Pb5SiC2 (P3m1), -1.5% biaxial strain in the (0001) plane by DFT (r2SCAN) -> density of states within about 0.2 eV of the Fermi energy 0.499 states/eV per atom, elastic strain energy 4.651 meV per atom, half-trace of the in-plane stress tensor (compression negative) -2.376 GPa
Sr2RuSnO6 (P4/mmm, tetragonal) by AM05 -> density of states within about 0.2 eV of the Fermi energy 0.395 states/eV per atom
Y$_{3}$BiO$_{4}$Se$_{2}$ (Amm2), -1% isotropic strain within the (010) plane by DFT (r2SCAN) -> m$_{e}$* 0.91 m₀
Mo2S3Te, sheet, -1.5% biaxial strain in its plane by DFT (r2SCAN) -> m$_{e}$* 0.92 m₀